Simulation summary

Ag3ZnIn (P-1) by r²SCAN → number of 5p electrons per indium atom in filled states 2.8, mean energy of the filled indium 5p states measured from the Fermi level -3.50 eV
Pd(NH3)2(NO2)2 (P-1) by r2SCAN+rVV10 → avg. Bader charge (Pd) 0.81 e, avg. Bader charge (O) -0.57 e, avg. Bader charge (N) -0.32 e, avg. Bader charge (H) 0.46 e
La2YRhAl3Si2 (Amm2, orthorhombic) by r²SCAN → La 5d projected DOS at the Fermi level (states/eV per La atom) 0.52, La 4f projected DOS at the Fermi level (states/eV per La atom) 0.053, Y 4d projected DOS at the Fermi level (states/eV per Y atom) 0.46, Rh 4d projected DOS at the Fermi level (states/eV per Rh atom) 0.31, Al 3p projected DOS at the Fermi level (states/eV per Al atom) 0.21, Si 3p projected DOS at the Fermi level (states/eV per Si atom) 0.11
TiNb2Ga4 (I4/mmm, tetragonal) by r²SCAN → real part of the dielectric constant at a wavelength of 633 nm 6.2, ε″(633 nm) 23
YCrTiO6 (Cc) by r2SCAN+U → bulk modulus divided by modulus of rigidity 2.23, longitudinal elastic wave velocity (vl) 7.38 km/s, shear wave velocity 3.91 km/s, average speed of sound 4.37 km/s, Debye temperature (ΘD) 573 K, glass limit of κ_lat 1.6 W m⁻¹ K⁻¹
MnCoPtGa (F-43m, cubic) by r²SCAN → number of 3d electrons per manganese atom in filled states 5.6, mean energy of the filled manganese 3d states measured from the Fermi level -2.59 eV, number of 3d electrons per cobalt atom in filled states 7.9, mean energy of the filled cobalt 3d states measured from the Fermi level -1.88 eV, number of 5d electrons per platinum atom in filled states 9.0, mean energy of the filled platinum 5d states measured from the Fermi level -4.12 eV
CsRbSnCl4 (I4mm) by r2SCAN+rVV10 → EFG tensor eigenvalue Vzz for Cs -2.60 ×10²¹ V/m², η of the EFG at Cs 0.00, size of the Cs NMR quadrupolar coupling CQ 0.216 MHz, max. NQR freq. (Cs) 0.046 MHz, EFG tensor eigenvalue Vzz for Rb -2.49 ×10²¹ V/m², η of the EFG at Rb 0.00
Mn3In2Sb3O14 (C2/m, monoclinic) by r2SCAN+U → 46 component of the elastic stiffness tensor in Voigt notation -9.7 GPa
YRh3As2 (C2/m) by r²SCAN → Y 4d projected DOS at the Fermi level (states/eV per Y atom) 0.22, Rh 4d projected DOS at the Fermi level (states/eV per Rh atom) 0.35, As 4s projected DOS at the Fermi level (states/eV per As atom) 0.015, As 4p projected DOS at the Fermi level (states/eV per As atom) 0.15
Mg2Hg (Pnma, orthorhombic) by r²SCAN → Hg 5d projected DOS at the Fermi level (states/eV per Hg atom) 0.011
Tl2(OH)Br (P21/m, monoclinic) by r2SCAN+rVV10 → splitting of the top two valence bands 0.27 eV
ZrNi2Ge2 (P4/nmm, tetragonal) by r²SCAN → atomic volume 15 Å³/atom
La3Ta2N5S2 (I4/mmm, tetragonal) by r²SCAN → linear pressure coefficient of Eg 4.2 meV/GPa, computed hydrostatic deformation potential of the gap (dE_g/dlnV) -0.60 eV, computed hydrostatic deformation potential of the lowest direct gap (dE/d ln V) 1.16 eV, bulk modulus B 143 GPa
Sr6YMn(BO3)6 (P-1, triclinic) by r2SCAN+U → EFG tensor eigenvalue Vzz for Y 4.27 ×10²¹ V/m², η of the EFG at Y 0.88, EFG tensor eigenvalue Vzz for Mn -5.66 ×10²¹ V/m², η of the EFG at Mn 0.24, size of the Mn NMR quadrupolar coupling CQ 45.2 MHz, max. NQR freq. (Mn) 13.4 MHz
Co3V(PO4)4 (Pm) by r2SCAN+U → magnetisation μ0M 0.087 T
CaYbC2Br (P-1) by r²SCAN → interband part of Im ε(ω) at a photon energy of 3 eV 2.2, interband part of Im ε(ω) at a photon energy of 5 eV 2.6